Computed values

DD-r2SCANH with spin-orbit coupling gives AlCuSeS (I2_12_12_1) a calculated band gap of 2.93 eV.
QSGW predicts that ZnCd3Te4 (I-42m) has a calculated band gap of 2.23 eV.